Our DFT code (PBEsol) gives 20 nm of Si with 1×10²⁰ cm⁻³ As on 1×10¹⁸ cm⁻³ B, after 0.1 s at 1250 °C a dopant drive-in of 6.17 nm, a sheet resistance of 501 Ω/sq, a junction abruptness of 1.53 nm/decade and an active surface doping concentration of 9.91 10¹⁹ cm⁻³.
VASP (LDA) predicts that 30 nm Si layer doped with 1×10²¹ cm⁻³ P on a substrate doped with 1×10¹⁷ cm⁻³ B after annealing at 1250 °C for 0.0025 s has a dopant drive-in of 10.8 nm, a sheet resistance of 141 Ω/sq, a junction abruptness of 0.931 nm/decade and an active surface doping concentration of 44.4 10¹⁹ cm⁻³.
VASP (LDA) predicts that a wafer of Si with an initial 3.6×10¹⁹ As atoms/cm³ in the top 27 nm over 1×10¹⁸ Al atoms/cm³, after a drive-in of 320 s at 1000 °C has a dopant drive-in of 21.0 nm, a sheet resistance of 864 Ω/sq, a junction abruptness of 5.26 nm/decade and an active surface doping concentration of 3.09 10¹⁹ cm⁻³.